WC predicts that Au substituting for Zn in AgZn2AlS4 (I-42m) (1 in 8) has a calculated widest band gap in the vicinity of the Fermi level of 1.324 eV and a calculated HOMO-LUMO gap of 0.000 eV.

DFT (PBEsol) predicts that CuGe2As3 (100) (#44) (4.0 Å thick) has a surface energy γ of 0.6 J m⁻².

vdW-DF3-opt1 gives LaCoAl (100) (#57) (16.7 Å thick) an electron work function of 2.5 eV.

DFT (PBEsol) gives Si replacing Ga in GaAl3N3P (#8) (1 of 4 replaced) an electronic DOS in a window of about ±0.4 eV centered on the Fermi energy of 0.091 states/eV per atom.

r2SCAN meta-GGA predicts that Sc2Te3 (#148) has a compression modulus of 40 GPa.

r2SCAN meta-GGA gives In5Ge (100) (#65) (10.6 Å thick) an electronic DOS in a window of about ±0.2 eV centered on the Fermi energy of 0.434 states/eV per atom.

r2SCAN+D3(BJ) predicts that In replacing Hf (site 2 of 4) in Hf4SSeTe6 (#6) (with 12.5% indium) has a lattice parameter a of 6.652 Å, a b lattice parameter of 3.878 Å, a c-axis lattice parameter of 13.83 Å, a mean distance between the dopant and its 6 nearest neighbours of 2.987 Å and a relative change in mean atomic volume of 1.767 %.

DFT (PBEsol) gives the neutral vanadium vacancy (next to 8 Pd and 4 V) in V3Pd5 (#65) (vanadium-rich, 32 atoms/cell) an E_form of 2.0 eV.

HSE06 hybrid DFT gives the (010) surface of Cd4ZnS3Se2 (Cm) (8.2 Å film) a surface energy γ of 0.3 J m⁻².

r2SCAN meta-GGA gives NiAgCu5 (11-20) (#160) (6.5 Å thick) a surface energy γ of 1.6 J m⁻².

r2SCAN meta-GGA gives Se replacing O (next to 6 Ba) in Ba3NiO4 (#167) (1 of 16 replaced) a total spin moment per cell of 8 Bohr magnetons and a maximum site-projected spin moment of 1.440 Bohr magnetons.

N12 gives Pd3AgSe6 (#146) (remark: doubtful) an electronic DOS in a window of about ±0.4 eV centered on the Fermi energy of 0.493 states/eV per atom.